DFT results

rhombohedral LaAlO3 (No. 167), substitutional Er on the Al site (Er_Al) by r2SCAN meta-GGA -> unpaired electrons outside 4f shells (charge +1) 1, unpaired electrons outside 4f shells (charge 0) 0.0
ordered Mg0.75Cd0.25Te (No. 215), substitutional Gd on the Cd site (Gd_Cd), alloy with an ordered atomic arrangement by r2SCAN+rVV10 -> unpaired electrons outside 4f shells (charge +1) 0.0, unpaired electrons outside 4f shells (charge 0) 1
dysprosium(III) oxide (Dy$_2$O$_3$) (Ia$\bar{3}$), Cu replacing Dy, Wyckoff 8a site, 6-fold coordinated by O, mean neighbour distance 2.28 Å by r2SCAN meta-GGA (remark: the spin is unsure) -> unpaired electrons outside 4f shells (charge +2) 0.0, unpaired electrons outside 4f shells (charge +1) 1, unpaired electrons outside 4f shells (charge 0) 2, unpaired electrons outside 4f shells (charge -1) 1, unpaired electrons outside 4f shells (charge -2) 0.0